When Co5Ru11 (P4/mmm, tetragonal) is calculated with r²SCAN (remark: the magnetic order is undecided), the maximum on-site magnetic moment is 1.84 μ_B, the magnetization is 0.09 T, the magnitude of the spin polarisation of the Fermi-level density of states is 3 % and the magnetic energy difference ΔE = E_other − EFM (lowest-energy other order) is -20 meV per magnetic atom.